compound; space group; system; functional; remark; result
Y4Pd3Cu; Pmm2, No. 25; neutral palladium antisite on the copper site (PdCu), supercell size: 32 atoms, reference: pure elements; DFT-HSE06; doubtful: it includes the strain energy of another functional's geometry; formation energy E_f -1.58 eV
Nb5Si4; P6_3/mcm, No. 193; arsenic substitutional on silicon (AsSi) (8-fold site), 1/16 substitution; r2SCAN+SOC; -; energy of substitution 0.55 eV
Rb2NiCl5; I4mm, No. 107; (100) face, slab thickness = 10.5 Å; DFT (LDA); -; conduction band minimum below the vacuum level 5.92 eV
Ti2CrCoPt2Al2; P-4m2, No. 115; -; DFT-PBEsol; -; "density of states within about 0.4 eV of the Fermi energy 0.588 states/eV per atom; spin polarisation of the electronic states near the Fermi level 11.82 %; maximum spin magnetic moment on a single atom 1.108 Bohr magnetons"
RuAgF6; P-31c, No. 163; iron substitutional on ruthenium (FeRu), 1/6 substitution; r2SCAN+rVV10; -; energy of substitution -0.57 eV
K2NaInBr4; P2/m, No. 10; lead substitutional on sodium (PbNa), 1/4 substitution; DD-r2SCANH; doubtful; calculated largest energy gap near the Fermi level 2.685 eV
Cs2Pb2IBr5; Cm, No. 8; -; DFT-r2SCAN; -; formation energy per atom -1.56 eV atom⁻¹
melilite-type K2CoV2O7; -; fluorine substitutional on oxygen (F_O) (next to 2 V), 1/14 substitution; PBEsol+U; -; "total magnetic moment per cell 7 Bohr magnetons; maximum spin magnetic moment on a single atom 2.727 Bohr magnetons"
MgAlNO; Pca2_1, No. 29; copper substitutional on magnesium (CuMg), 1/8 substitution; PBEsol+SOC; -; "total magnetic moment per cell 0.996 Bohr magnetons; maximum spin magnetic moment on a single atom 0.499 Bohr magnetons; maximum absolute m_orb over all atomic sites 0.148 Bohr magnetons"
Fe11Si5; Pm-3m; Pb substituting for Fe (next to 8 Fe), 1 in 22; AM05; -; "density of states within about 0.4 eV of the Fermi energy 0.783 states/eV per atom; spin polarisation of the electronic states near the Fermi level 23.89 %; total magnetic moment per cell 20.68 Bohr magnetons; maximum spin magnetic moment on a single atom 2.614 Bohr magnetons"
Ta2MoSi2C5; P3m1, No. 156; gallium substitutional on silicon (GaSi) (site 1 of 2), 1/8 substitution; optB86b-vdW; -; density of states within about 0.4 eV of the Fermi energy 0.411 states/eV per atom
Hf3NbCo2; P4/mmm, No. 123; -; DFT-r2SCAN; -; V/N 16.9 Å3/atom
Hf5In3; -; slab model of the (110) surface, ~11 Å thick ({100} of the parent cubic lattice), outermost In replaced by Ga; WC; -; density of states within about 0.2 eV of the Fermi energy 0.989 states/eV per atom
SrCaAuZn; Amm2, No. 38; -; PET-OMAD-S (machine-learned potential); -; "Voigt–Reuss–Hill shear modulus 14.75 GPa; polycrystalline Young's modulus (Hill) 38.89 GPa; VRH Poisson's ratio 0.318; longitudinal acoustic velocity (polycrystalline average) 3.043 km s⁻¹; polycrystalline transverse sound velocity 1.571 km s⁻¹; Debye temperature from elastic constants 174.3 K"
CoNi2B; Cmcm, No. 63; (110) face, slab thickness = 5.2 Å; DFT-HSE06; doubtful: the cells may be in different spin or electronic states, so their differences needn't come from the stated change; net magnetization 0.71 Bohr magnetons per atom
Ca2NiWO6; P2_1/c, No. 14; (010) face, slab thickness = 11.0 Å; HSEsol; -; ionisation energy 6.43 eV
WMoCr; P4/nmm, No. 129; (100) face, slab thickness = 6.1 Å; DFT (LDA); -; vacuum work function 4.33 eV
CrMnFeNi5; Immm, No. 71; -; DFT-PBEsol; doubtful; average distance d_avg from Mn to the 12 nearest atoms 2.484 angstrom
Pd4AgO8; C2/m, No. 12; (110) face, slab thickness = 10.4 Å; DFT-r2SCAN; -; "mean distance to the closest neighbouring atom 1.993 angstrom; z_max − z_min of the slab's atomic positions 9.305 angstrom; minimum atomic pair distance r_min 1.904 angstrom"
WSTe; F-43m, No. 216; chlorine substitutional on sulfur (ClS), 1/16 substitution; r2SCAN+D3(BJ)-ATM; doubtful: the cells may differ in a second way, such as a distortion that only some of them made, so their differences needn't come from the stated change; density of states within about 0.4 eV of the Fermi energy 0.610 states/eV per atom
La8Ge5Sb; I-4; neutral La vacancy (9-fold site), 28-atom cell, from the pure elements; DFT (LDA); doubtful: it includes the strain energy of another functional's geometry; formation energy E_f 3.02 eV
La2Ru2Ga; C2/c, No. 15; -; DFT-PBEsol; -; formation energy per atom -0.37 eV atom⁻¹
FeCo4Al5; P4/mmm, No. 123; (110) face, slab thickness = 4.0 Å; DFT-PBEsol; -; net magnetization 0.37 Bohr magnetons per atom
Ru5Sn7; I4mm, No. 107; bismuth substitutional on tin (BiSn) (site 3 of 3), dopant: Bi, 14.3%; DFT (LDA); doubtful: the average over energy may be far from the value at the Fermi level itself, and can even change the other way; density of states within about 0.4 eV of the Fermi energy 0.734 states/eV per atom